r²SCAN predicts that EuIn intermetallic (P4/mmm) has a largest spin moment within a sphere of 6.91 μB.
r²SCAN+U predicts that Cr₃K₂Cl₂F₆ (P2₁/c) has a largest spin moment within a sphere of 3.09 μB and a best other order less best altermagnet of -3.2 meV per magnetic atom.
r²SCAN gives VCrRh6 (P4/mmm) a largest spin moment within a sphere of 2.78 μB.
r²SCAN gives LaYSc intermetallic (P4/nmm) a largest spin moment within a sphere of 0.20 μB.